Computed values

We ran HSE06 ΔSCF on a Si atom (bonded to 3 O at 1.62 to 1.65 Å and 1 Si at 2.51 Å; 1.3 Å from the defect's centre; 5.3 Å into the amorphous SiO2 from the interface) at an O vacancy (charge 0; 4.5 Å into the amorphous SiO2 from the interface) in a stack of SiO2 on Si0.75Ge0.25(001) strained to Si (remark: atoms' shifts narrowly missed their lab check; one small model of the interface; the alloy is an ordered stand-in; the frozen core made Si's shifts 12% too large in test molecules) and found that its ΔBE (Si 2p, same atom, with defect minus without) is -0.59 eV. When the splitting of a free TeOF molecule into neutral TeO and F fragments is calculated with r²SCAN-D4//ωB97X-D3(BJ) (remark: not checked against measurements), the D_0 is 3.71 eV. We ran rev-vdW-DF2 on the reaction Mo(NH)F3* → MoNF3* + H* on Mo/N-terminated β-Mo2N(001) and found that its length of the breaking N-H bond in the transition state is 1.45 Å, its modulus of the imaginary harmonic frequency of the transition structure on a rigid slab is 1328 cm⁻¹, its q$_{Bader}$(ads) at the TS is -1.54 e and its ΔE$_{ZPE}$‡ for the forward reaction is -0.16 eV. When Tc on Ga's site in beta-Ga2O3 [C2/m] (on the Ga site with 4 O neighbours at a mean 1.84 Å, net spin 1 μB at charge +3 and 2 μB at charge +2, in a metastable form at charge +2) is calculated with DFT-HSE06 (remark: such values missed their lab check), the 0 K emission peak width (FWHM) for capture of a CBM electron by the +3 charge state is 0.56 eV. When SiH$_2$Cl$_2$_ad → SiH$_2$Cl_ad + Cl_ad on IrSi (011) (Si-terminated, axes b < a < c) is calculated with harmonic transition-state theory on r²SCAN+rVV10//rev-vdW-DF2 (remark: the same calculation in rev-vdW-DF2 missed its lab check on barriers; no saddle was found on the path; further bonds break past the saddle), the 200 °C forward rate constant, log10(k/s⁻¹) is 12.9, the 300 °C forward rate constant, log10(k/s⁻¹) is 13.0, the 400 °C forward rate constant, log10(k/s⁻¹) is 13.1, the lg(k$_{rev}$/s⁻¹) at 300 °C, site-normalised, unit coverages is -4.1 and the log10 of the reactive uptake coefficient per gas-surface collision at T = 300 °C is 0.0. We ran ωB97X-D3(BJ) on gaseous SbOCl3⁻ (doublet, anion of: trichlorooxoantimony) and found that its widest Cl–Sb–O angle is 109 deg. When an unsupported (111) film with a thickness of 0.67 nm, made of iridium [Fm-3m] (3-atomic-layer slab, ordered Cl adsorption on the top side at a coverage of 7.8 × 10¹⁴ atoms/cm²) is calculated with RPBE on rescaled r²SCAN geometries, the DOS(E$_F$) normalised by the number of atoms in the conductor is 1.23 states/(eV atom). We ran r²SCAN ΔSCF on r²SCAN+rVV10 geometries on a Si atom (in C5H13O2Si; bonded to 2 O and C, and to O of the surface) of the adsorbed product of the step O-H* + Si(nPr)(OMe)3 → O-Si(nPr)(OMe)2* + MeOH on hydroxylated α-cristobalite SiO$_2$(101) (single silanols, 4.9 OH/nm²) (at a coverage of 0.61/nm²) (remark: not checked against measurements; the product may have lower forms) and found that its core-level Si 2p3/2 binding-energy shift (relative to Si bonded to 3 O and C in gaseous Si(nPr)(OMe)3) is 0.82 eV, its initial-state part of the Si 2p3/2 shift (relative to Si bonded to 3 O and C in gaseous Si(nPr)(OMe)3) is 1.44 eV and its final-state (screening) part of the Si 2p3/2 shift (relative to Si bonded to 3 O and C in gaseous Si(nPr)(OMe)3) is -0.62 eV. When the H-transfer step from adsorbed CH$_4$ to the Mo(111) surface, CH$_4$* → CH$_3$* + H* is calculated with harmonic transition-state theory on RPBE//rev-vdW-DF2, the lg(k$_{rev}$/s⁻¹) at 300 °C, site-normalised, unit coverages is 6.2 and the log10 of the reactive uptake coefficient per gas-surface collision at T = 300 °C is -8.1. When Si$_{Zr}$ in baddeleyite (zirconia) (q = +1, S = 1/2, approximately C1 symmetry) is calculated with PBEsol on HSE06 geometries, the total spin population on the O atoms is 1.03 electrons, the total spin population on the Si atoms is 0.00 electrons and the total spin population on the Zr atoms is -0.03 electrons. When the gas-phase reaction [Ba(OEt)2]2 → 2 Ba(OEt)2 is calculated with a collision-limit estimate on r²SCAN-D4//PBE0-D3(BJ) (remark: not checked against measurements), the upper-limit estimate of log10(k$_∞$ / s⁻¹) at T = 200 °C is -1.6, the upper-limit estimate of log10(k$_∞$ / s⁻¹) at T = 300 °C is 2.2 and the upper-limit estimate of log10(k$_∞$ / s⁻¹) at T = 400 °C is 5.0. When interstitial H at the coincidence interface of tetragonal MoSi2(110) with TiN(001) (one solute per 1.06 nm² of interface, lattice-matched at 6:12 surface cells with a 1.7° twist, mismatch strain of 2.7% and -3.8% taken up by TiN) is calculated with DFT-PBEsol (remark: the same calculation in r2SCAN missed its lab check; an idealized interface, with no sites tried inside the TiN), the Rice-Wang change in work of separation per solute atom, solute on the TiN fracture surface (negative if embrittling) is 0.40 eV. When AbA-BcB-AbA-BaB-AcA-stacked 5-layer WSe$_2$ (atomic planes listed from the bottom, A/B/C for anions and a/b/c for cations) is calculated with DFT (LDA) (remark: not checked against measurements), the change in average atomic-site electrostatic potential from layer 1 to layer 2 (numbered from the bottom up) is -49.5 mV, the change in average atomic-site electrostatic potential from layer 2 to layer 3 (numbered from the bottom up) is 61.5 mV, the change in average atomic-site electrostatic potential from layer 3 to layer 4 (numbered from the bottom up) is 0.1 mV and the change in average atomic-site electrostatic potential from layer 4 to layer 5 (numbered from the bottom up) is -76.9 mV. When W$_{i}$ in cubic yttrium oxide is calculated with r²SCAN with HSE06 band edges (remark: a lower state may be missing; spin-orbit coupling matters here, and is left out; less sure for a partly filled d or f shell; an unsure finite-size correction; a charge may not be stable; the host's gap may be too narrow), the (5+/4+) defect level above the top of the valence band is 1.86 eV, the (5+/4+) defect level below the bottom of the conduction band is 3.79 eV, the (4+/3+) defect level above the top of the valence band is 1.92 eV, the (4+/3+) defect level below the bottom of the conduction band is 3.74 eV, the (3+/2+) defect level above the top of the valence band is 3.14 eV and the (3+/2+) defect level below the bottom of the conduction band is 2.52 eV. When a surface O atom (bonded to 3 Ti; 0.1 Å below the adsorbate-free surface's top heavy atom) beside the adsorbed product of the step O-H* + MoO2Cl2 → O-MoO2Cl* + HCl on O-terminated TiN(111) (1 ML of O on the sites of the next N layer, with H on one third of the O atoms) (at a coverage of 1.08/nm²) is calculated with r²SCAN on r²SCAN+rVV10 geometries (remark: an idealized termination; the product may have lower forms), the Bader atomic charge q(O) in the electronic ground state is -1.19 e and the QTAIM charge of O in the presence of the core hole, including the hole's charge is -0.79 e. When Na$_{Si}$ in 4H-silicon carbide (at the 2a Wyckoff position with 4 C nearest neighbours, average distance 1.88 Å) is calculated with DFT-HSE06, the shortest Na–C bond length, q = -2 is 2.19 Å and the Δr(Na) from the lattice site, q = -2 is 0.07 Å. When rutile-phase TiO$_2$ ((101) film strained 50% of the way to the lattice of IrO2, space group P21/c, the ideal rutile cell's axes) is calculated with DFT-PBEsol (remark: not checked against measurements), the cell length a is 4.614 Å, the cell parameter along the b axis is 4.533 Å, the unit cell parameter c is 2.944 Å, the unit-cell volume per formula unit (V/Z) is 30.79 Å3 and the maximum absolute deviation of the lattice angles α, β, γ from 90° is 0.3 deg. We ran DFT-r2SCAN on an O atom (bonded to 2 In and 1 Ga; 2.67 Å from the defect) at an O vacancy holding one H (charge +1; as H on metal; the missing O was bonded to 1 In, 2 Ga and 1 Zn; nearest metals Ga at 1.8 Å, Zn at 2.1 Å, In at 2.3 Å, Ga at 2.3 Å and Ga at 3.4 Å) in amorphous InGaZnO4 (remark: such values missed their lab check; a learned potential made the glass) and found that its ¹⁷O quadrupolar coupling constant C_Q is 5.14 MHz and its η (EFG) is 0.48. When the reaction 2 TaCl5(g) + 11 Al(CH3)3(g) → Ta2Al(s) + 10 Al(CH3)2Cl(g) + 13 CH3(g) is calculated with RPBE//rev-vdW-DF2 (remark: this method missed its lab check, putting depositions too far uphill), the reaction energy without zero-point or thermal corrections is 16.91 eV, the Gibbs free energy of reaction at 200 °C and 1 bar partial pressure of each gas is 9.06 eV, the Gibbs free energy of reaction at 300 °C and 1 bar partial pressure of each gas is 7.65 eV and the Gibbs free energy of reaction at 400 °C and 1 bar partial pressure of each gas is 6.25 eV. We ran DFT-r2SCAN on an O atom (bonded to 1 Ga and 2 Zn; 3.65 Å from the defect) at interstitial H (charge -1; as a hydroxyl; nearest metals Ga at 2.4 Å, In at 2.7 Å, In at 2.8 Å, Zn at 3.0 Å and In at 3.0 Å) in amorphous oxide with a metal composition of In:Ga:Zn = 1:1:2 (remark: not checked against measurements; a learned potential made the glass; it may ionize in a larger cell; metals trap two of the electrons, and in HSE06 such forms are almost never as stable as charge +1; includes a lasting rearrangement of the glass; without the cell's charged background, about 0.2 eV higher per unit of positive charge; with the core hole its sign may differ) and found that its initial-state oxygen 1s core-electron binding energy minus its mean value in the film without defects is 0.03 eV and its defect-induced initial-state shift in the O 1s binding energy of the same atom is 0.15 eV. We ran r²SCAN+rVV10 on wurtzite-type AlN with magnesium substituted on 8.33% and tantalum on 4.17% of the cation sites (unstressed, disorder represented by a single Al$_{42}$Mg$_4$Ta$_2$N$_{48}$ quasirandom cell) (remark: this method missed its lab check) and found that its electronic dielectric constant in the basal plane is 4.38 and its ε$_{zz}$^∞ (z ∥ c) is 4.60. We ran transition-state theory on rev-vdW-DF2//r²SCAN+rVV10 on the reaction HfCpCl3 → C5H4Cl3Hf* + H* (by C-H scission; HfCpCl3 = trichloro(cyclopentadienyl)hafnium) at a full inhibitor layer of acetylacetone (enol) (bound by Hacac → C5H7O2* + ½ H2; 2.5 per nm²) on pristine Ru(0001) (1.57 nm² slab cell, gas phase at 10 Pa) (remark: not checked against measurements; the inhibitors move aside, over an unknown barrier; with estimated vibrations) and found that its Arrhenius activation energy referenced to the adsorbed state at 250 °C is 0.59 eV, its log10(k/s⁻¹) from the adsorbed state at 250 °C is 6.3, its log10 of the back-reaction rate constant in s⁻¹ at 250 °C is 3.7 and its log10 of the reaction probability at 250 °C is -6.4. We ran ωB97M-V//PBE0-D3(BJ) on the gas-phase reaction Al(N(CH3)2)(C2H5)2 → AlH(N(CH3)2)(C2H5) + C2H4 (remark: this method missed its lab check on main-group barriers) and found that its activation enthalpy of an individual reaction step at 298 K is 160.0 kJ mol⁻¹. We ran DFT-HSE06 on fluorine incorporated in place of oxygen in an amorphous In-Ga-O network (In-to-Ga ratio of 1 to 2) (on O site, pre-defect bond distances to Ga/In/In = 1.82/2.10/2.21 Å, E$_C$ − E$_F$ = 0, w.r.t. ½F$_2$ and ½O$_2$) (remark: a learned potential made the glass; not checked against measurements; one site in one model; includes a lasting rearrangement of the glass) and found that its defect formation energy E^f[X^q] for q = -1 is 0.04 eV.